DFT results

When Zn on Si's site next to interstitial Fe in diamond cubic Si (space group Fd-3m) (charge -1, spin 3/2, about C3v symmetry, nucleus: Si with 3 Si at 2.34 to 2.37 Å, 1 Zn at 2.42 Å and 1 Fe at 2.65 Å, 2.65 Å from the atom with the most spin, mean of 3 alike) is calculated with r2SCAN on HSE06 geometries, the net spin on the atom (in its Voronoi cell) is 0.040 electrons.